Calculated properties

## MgSnSe2 (P4/nmm)
MS2 results
remark: doubtful: it includes the strain energy of another functional's geometry
formation energy from the elements: -0.82 eV atom⁻¹

## Fe7TlN2 (P4/mmm)
SCAN results
remark: doubtful
formation energy from the elements: -0.03 eV atom⁻¹

## Li2MgGeTe4 (I-4)
GGA-PBEsol results
formation energy from the elements: -0.56 eV atom⁻¹

## BiSbS3 (C2/m)
rev-vdW-DF2 results
formation energy from the elements: -0.39 eV atom⁻¹

## SrRhIrGe2 (I-4m2)
LAK results
formation energy from the elements: -0.78 eV atom⁻¹

## TaMoSi2C4 (P3m1)
r²SCAN+SOC results
formation energy from the elements: 0.12 eV atom⁻¹

## Mg5RhCu (P4/mmm)
PET-OMAD-S (machine-learned potential) results
formation energy from the elements: -0.11 eV atom⁻¹

## ordered W0.5Mo0.5IrNi2 (Amm2)
GGA-PBEsol results
formation energy from the elements: -0.17 eV atom⁻¹

## Ru7Ir (P4/mmm)
DFT-LDA results
remark: doubtful: it includes the strain energy of another functional's geometry
formation energy from the elements: 0.56 eV atom⁻¹

## TaW6Co (P4/mmm)
HSE results
formation energy from the elements: 0.08 eV atom⁻¹

## HgAs2 (Pna21)
DFT-LDA results
remark: doubtful: it includes the strain energy of another functional's geometry
formation energy from the elements: 0.08 eV atom⁻¹

## CdScAu (P-62m)
PET-OMat-S (machine-learned potential) results
formation energy from the elements: -0.57 eV atom⁻¹

## KScIn2Br6 (R3), R3 site ordering, fraction of unlike pairs = 80%
GGA-PBEsol results
formation energy from the elements: -1.40 eV atom⁻¹

## HgAl2Te4 (P-42m)
DFT-LDA results
formation energy from the elements: -0.34 eV atom⁻¹

## Y2CoMnCSi2 (Cm)
SevenNet-0 (machine-learned potential) results
formation energy from the elements: -0.70 eV atom⁻¹

## MgLa2Co2 (Cmmm)
WC results
remark: doubtful: it includes the strain energy of another functional's geometry
formation energy from the elements: -0.03 eV atom⁻¹